When Nb1 Pd2 V1 in P4/mmm is calculated with r2SCAN, the plasma frequency is 4.56 eV, the rms Fermi velocity is 3.35 ×10⁵ m/s, the resistivity times mean free path is 8.77 ×10⁻¹⁶ Ω m², the lowest plasma frequency is 4.30 eV, the highest plasma frequency is 5.03 eV and the resistivity times mean free path along best axis is 8.49 ×10⁻¹⁶ Ω m².
We ran r2SCAN on Sb1 Sc1 Y1 in P4/nmm and found that its plasma frequency is 2.94 eV, its rms Fermi velocity is 3.68 ×10⁵ m/s, its resistivity times mean free path is 21.7 ×10⁻¹⁶ Ω m², its lowest plasma frequency is 1.74 eV, its highest plasma frequency is 3.38 eV and its resistivity times mean free path along best axis is 16.5 ×10⁻¹⁶ Ω m².
When La1 Sc2 Y1 in Cmmm is calculated with r2SCAN, the plasma frequency is 3.21 eV, the rms Fermi velocity is 3.02 ×10⁵ m/s, the resistivity times mean free path is 15.3 ×10⁻¹⁶ Ω m², the lowest plasma frequency is 2.96 eV, the highest plasma frequency is 3.45 eV and the resistivity times mean free path along best axis is 14.0 ×10⁻¹⁶ Ω m².
We ran r2SCAN on HfMnGe in P-62m and found that its plasma frequency is 2.35 eV, its rms Fermi velocity is 2.94 ×10⁵ m/s, its resistivity times mean free path is 29.2 ×10⁻¹⁶ Ω m², its lowest plasma frequency is 1.73 eV, its highest plasma frequency is 3.24 eV and its resistivity times mean free path along best axis is 16.2 ×10⁻¹⁶ Ω m².
We ran r2SCAN+rVV10 on Au2Te3Se in P-1 and found that its plasma frequency is 4.77 eV, its rms Fermi velocity is 7.16 ×10⁵ m/s, its resistivity times mean free path is 16.5 ×10⁻¹⁶ Ω m², its lowest plasma frequency is 3.94 eV, its highest plasma frequency is 5.32 eV and its resistivity times mean free path along best axis is 13.8 ×10⁻¹⁶ Ω m².
We ran r2SCAN on Cu1 Ir1 Ti1 Zn1 in I-4m2 and found that its plasma frequency is 2.77 eV, its rms Fermi velocity is 3.05 ×10⁵ m/s, its resistivity times mean free path is 21.8 ×10⁻¹⁶ Ω m², its lowest plasma frequency is 2.51 eV, its highest plasma frequency is 2.89 eV and its resistivity times mean free path along best axis is 21.6 ×10⁻¹⁶ Ω m².
We ran r2SCAN on Al1 Y2 in I4/mmm and found that its plasma frequency is 3.20 eV, its rms Fermi velocity is 3.83 ×10⁵ m/s, its resistivity times mean free path is 19.5 ×10⁻¹⁶ Ω m², its lowest plasma frequency is 2.42 eV, its highest plasma frequency is 3.53 eV and its resistivity times mean free path along best axis is 16.3 ×10⁻¹⁶ Ω m².
When MgPd4Zn in C2/m is calculated with r2SCAN, the plasma frequency is 6.42 eV, the rms Fermi velocity is 8.90 ×10⁵ m/s, the resistivity times mean free path is 10.8 ×10⁻¹⁶ Ω m², the lowest plasma frequency is 5.98 eV, the highest plasma frequency is 6.72 eV and the resistivity times mean free path along best axis is 9.74 ×10⁻¹⁶ Ω m².